Crystal, Space group, System, Theory, net magnetic moment μ [μB/atom]
Ti₃VO₈, "Immm, No. 71", under uniaxial strain of +1% in the [010] direction, revTPSS, 0.08
Li₂Cr₃SbO₈, "R3̄m, No. 166", -, PBE+U, 0.00
TmMg, "Pm3̄m, No. 221", -, PBE+D3+U, 0.69
Fe3AlH, Pm-3m, spins alternating (111) planes, PW91, 0.00